DFT results

Ti2GeO6 (C222) by DFT-PBEsol (remark: doubtful: the cell and its end members may not have kept one structure) -> mixing energy relative to TiO2 and GeO2 in the P6222 structure -19.22 meV/atom